Calculated properties

Within harmonic transition-state theory on r²SCAN+rVV10//rev-vdW-DF2, RuCl2(CO)3* → RuCl2(CO)2* + CO* on Al-terminated RuAl(100) with 1.9 CH3CH(CH2)CH3 nm⁻² preadsorbed (surface cell area 1.07 nm²) (remark: the same calculation in rev-vdW-DF2 missed its lab check on clean surfaces' barriers; it may split as it lands; may be too fast, as any rise to the separated fragments isn't counted) is found to have a log10(k_1/s⁻¹), forward step, T = 200 °C of 4.0, a log10(k_1/s⁻¹), forward step, T = 300 °C of 5.2 and a log10(k_1/s⁻¹), forward step, T = 400 °C of 6.1.
Within harmonic transition-state theory on r²SCAN+rVV10//rev-vdW-DF2, *Ni(PF3)2 → *Ni(PF3) + *PF3 on the Al-terminated (10-11) facet of Ni2Al3 (remark: the same calculation in rev-vdW-DF2 missed its lab check on barriers) is found to have a log10(k_1/s⁻¹), forward step, T = 200 °C of -0.7, a log10(k_1/s⁻¹), forward step, T = 300 °C of 1.7 and a log10(k_1/s⁻¹), forward step, T = 400 °C of 3.4.
Within harmonic transition-state theory on optB88-vdW//rev-vdW-DF2, the reaction Ru(EtCp)(dmpd)* → Ru(CH3C(CH2)CHC(CH2)CH2)(EtCp)* + H* on Ru(10-15) precovered with 5.9 CO per nm² (1.69 nm² cell, dmpd: 2,4-dimethylpentadienyl) (remark: the same calculation in rev-vdW-DF2 missed its lab check on clean surfaces' barriers; may be too fast, as any rise to the separated fragments isn't counted) is found to have a log10(k_1/s⁻¹), forward step, T = 200 °C of 6.1, a log10(k_1/s⁻¹), forward step, T = 300 °C of 7.4 and a log10(k_1/s⁻¹), forward step, T = 400 °C of 8.3.
Within harmonic transition-state theory on optB88-vdW//rev-vdW-DF2, cyclo[CH2CH2CH2CH2CH2CH2CHCH]* → cyclo[CH2CH2CH2CHCH2CH2CHCH]* + H* on Ir(100) (remark: the same calculation in rev-vdW-DF2 missed its lab check on barriers) is found to have a log10(k_1/s⁻¹), forward step, T = 200 °C of 6.2, a log10(k_1/s⁻¹), forward step, T = 300 °C of 7.3, a log10(k_1/s⁻¹), forward step, T = 400 °C of 8.0, a 300 °C reverse rate constant per site at unit coverages, log10(k/s⁻¹) of 5.7 and a log10 γ at 300 °C, γ = reaction probability per gas-surface collision of 0.0.
the reaction SiH3* → SiH2* + H* on Si-terminated IrSi(011) (axes b < a < c) precovered with 15.3 Si per nm² (surface cell area 1.57 nm²) was studied in harmonic transition-state theory on r²SCAN+rVV10//rev-vdW-DF2 (remark: the same calculation in rev-vdW-DF2 missed its lab check on clean surfaces' barriers; the layer is metastable), where its log10(k_1/s⁻¹), forward step, T = 200 °C equals 3.1, its log10(k_1/s⁻¹), forward step, T = 300 °C equals 4.7 and its log10(k_1/s⁻¹), forward step, T = 400 °C equals 5.9.
Within harmonic transition-state theory on r²SCAN+rVV10//rev-vdW-DF2, HCOOH(ads) → CHOH(ads) + O(ads) on Rh(111) with 1.3 nm⁻² of preadsorbed hexafluoroacetylacetonate (1.57 nm² cell, hfac: hexafluoroacetylacetonate) (remark: the same calculation in rev-vdW-DF2 missed its lab check on clean surfaces' barriers; the barrier may be too high, as the path starts above the reactants' lowest state; the slab's lower magnetic state isn't used) is found to have a log10(k_1/s⁻¹), forward step, T = 200 °C of 1.0, a log10(k_1/s⁻¹), forward step, T = 300 °C of 3.0, a log10(k_1/s⁻¹), forward step, T = 400 °C of 4.4 and a 300 °C reverse rate constant per site at unit coverages, log10(k/s⁻¹) of 4.5.
the surface dissociation step CCHN* + * → CHC* + N* on Co/Si-terminated CoSi2(110) was studied in harmonic transition-state theory on optB88-vdW//rev-vdW-DF2 (remark: the same calculation in rev-vdW-DF2 missed its lab check on barriers), where its log10(k_1/s⁻¹), forward step, T = 200 °C equals 2.4, its log10(k_1/s⁻¹), forward step, T = 300 °C equals 4.3, its log10(k_1/s⁻¹), forward step, T = 400 °C equals 5.7 and its 300 °C reverse rate constant per site at unit coverages, log10(k/s⁻¹) equals 8.6.
Within harmonic transition-state theory on rev-vdW-DF2, the reaction Hf(CpH)Cl* → Hf(CpH)* + Cl* on Hf/N-terminated HfN(100) (remark: this method missed its lab check on barriers) is found to have a log10(k_1/s⁻¹), forward step, T = 200 °C of 3.1, a log10(k_1/s⁻¹), forward step, T = 300 °C of 4.8, a log10(k_1/s⁻¹), forward step, T = 400 °C of 6.0 and a 300 °C reverse rate constant per site at unit coverages, log10(k/s⁻¹) of 9.2.